Crystal; Symmetry; Method; Remark; Highest zone-center phonon frequency [cm-1]
TiCu2Al; Fm-3m; r²SCAN; without LO-TO splitting; 298